Simulation summary

At the HSE06@PBE level, K2TaSbO6 (Fm-3m, No. 225) shows a calculated lowest direct band-gap energy E_dir of 4.658 eV.